Simulation summary

Q: What does HSE06 on r2SCAN geometries give for an O atom (bonded to 2 Ga and 1 Zn; to 1 In, 2 Ga and 2 Zn without the defect; 2.70 Å from the defect) at an O vacancy (charge +2; the missing O was bonded to 2 In and 1 Ga; nearest metals Ga at 2.4 Å, In at 2.5 Å, In at 2.5 Å, Ga at 3.0 Å and Zn at 3.1 Å) in amorphous InGaZnO4 (a-InGaZnO4) (remark: such values missed their lab check; a learned potential made the glass)?
A: The C_Q(¹⁷O) is -3.42 MHz.